Calculated properties

Calculations on a surface Mo atom (bonded to 2 O and 10 Mo, and to N of the adsorbate; 1.0 Å below the adsorbate-free surface's top heavy atom) beside the adsorbed product of the step SiMe3(NMe2) → SiMe3* + NMe2* on O(2×1)/Mo(110) with threefold-hollow adsorption at θ_O = 0.5 (coverage 0.89 per nm²) with r²SCAN+rVV10 (remark: the product may have lower forms) yield a shortest Mo–O bond length of 2.05 Å, a distance from Mo to its farthest bonded O neighbor of 2.09 Å, a smallest bonded Mo–Mo distance of 2.60 Å, a length of the longest molybdenum–molybdenum bond of 3.22 Å and a substrate–adsorbate bond distance d(Mo–N) of 2.21 Å.